Simulation summary

| Crystal | Case | Theory | Remark | Mean energy of the minority-spin Ce f level in the conduction band (above the valence band edge) [eV] | Bottom of the minority-spin Ce f level in the conduction band (above the valence band edge) [eV] | Top of the minority-spin Ce f level in the conduction band (above the valence band edge) [eV] | Filling of the minority-spin Ce f level in the conduction band [%] | Share on Ce of the minority-spin Ce f level in the conduction band [%] |
|---|---|---|---|---|---|---|---|---|
| β-Ga2O3 (C2/m) with Ce on 8.33% of the Ga sites (3.2×10²¹ cm⁻³) | periodic array of neutral dopants, site beside 6 O, at the undoped r2SCAN lattice, no spin-orbit coupling | LAK on r²SCAN geometries | not checked against measurements; dopant states pin the Fermi level, so the carrier count is an estimate; the valence band edge is ill-defined | 6.39 | 5.96 | 7.27 | 0.0 | 82 |
| β-Ga2O3 (C2/m) with Ce on 2.5% of the Ga sites (9.5×10²⁰ cm⁻³) | periodic array of neutral dopants, site beside 6 O, at the undoped r2SCAN lattice, no spin-orbit coupling | LAK on r²SCAN geometries | not checked against measurements; dopant states pin the Fermi level, so the carrier count is an estimate | 6.16 | 5.87 | 6.80 | 0.0 | 78 |